{"formula": "Cs2HOCl", "sg": "P21/m", "case": "cell parameters taken from Rb2HOCl", "xc": "B1WC", "calculated Eg [eV]": 5.4}
{"formula": "Ru5Ag3", "sg": "Amm2", "xc": "r²SCAN+SOC", "calculated Eg [eV]": 0.0}
{"formula": "Ga4NAs2Sb", "sg": "I-4", "xc": "r²SCAN", "remark": "doubtful: the gap is so narrow that the bands may be crossed or inverted", "calculated Eg [eV]": 0.0}
{"formula": "Mg2YCu2", "sg": "I4/mmm", "xc": "HSE06", "calculated Eg [eV]": 0.0}